First-principles data

1. CaPd$_2$Sn (10$\bar{1}$0) surface (P6$_3$/mmc), thickness t = 11.8 Å: r2SCAN+D3(BJ)-ATM density of states within about 0.2 eV of the Fermi energy 0.528 states/eV per atom
2. TiCu$_2$Al (10$\bar{1}$0) surface (P6$_3$/mmc), thickness t = 7.1 Å: LDA density of states within about 0.2 eV of the Fermi energy 0.831 states/eV per atom
3. Mg$_3$YSc$_3$ (0001) surface (P6$_3$/m), thickness t = 5.2 Å: r2SCAN density of states within about 0.2 eV of the Fermi energy 1.911 states/eV per atom
4. BaO$_4$ (C2/c): PBEsol density of states within about 0.2 eV of the Fermi energy 1.172 states/eV per atom, VRH shear modulus G 14.06 GPa, Young's modulus E in the Hill approximation 38.84 GPa, Poisson's ratio ν$_H$ in the Hill approximation 0.382, polycrystalline P-wave velocity 3.882 km/s, transverse acoustic velocity v$_T$ in polycrystalline form 1.698 km/s
5. ZrNi$_2$Al$_5$ (I4/mmm): r2SCAN+SOC density of states within about 0.2 eV of the Fermi energy 0.296 states/eV per atom
6. CaLa2Pd2 (P4/mbm), (101) surface, 12.7 Å film: WC density of states within about 0.2 eV of the Fermi energy 0.921 states/eV per atom
7. MgLaIrGe$_2$, slab model of the (100) surface, ≈12-Å-thick layer: PBEsol density of states within about 0.2 eV of the Fermi energy 0.554 states/eV per atom
8. TiNbNi$_2$Zn$_2$, slab model of the (10$\bar{1}$0) surface, thickness ≈ 15 Å, Pt substituted for the outermost Ni: HSE06 density of states within about 0.2 eV of the Fermi energy 0.481 states/eV per atom
9. Nb$_2$CN (11$\bar{2}$0) surface (P$\bar{6}$m2), thickness t = 7.5 Å: HSE06 density of states within about 0.2 eV of the Fermi energy 0.431 states/eV per atom
10. VMnFeGa (110) surface (F$\bar{4}$3m), thickness t = 8.0 Å: PBEsol (remark: doubtful) density of states within about 0.2 eV of the Fermi energy 0.799 states/eV per atom, degree of spin polarisation around E$_F$ -37.09 %, largest single-site spin moment (m$_{max}$) 2.709 μB
11. ScHfCoZn (110) surface (P4mm), thickness t = 6.7 Å: r2SCAN+rVV10 density of states within about 0.2 eV of the Fermi energy 0.577 states/eV per atom, degree of spin polarisation around E$_F$ 1.90 %, largest single-site spin moment (m$_{max}$) 1.450 μB
12. Hf$_3$Ni$_2$Si$_4$ (C2/m): HISS+SOC density of states within about 0.2 eV of the Fermi energy 0.225 states/eV per atom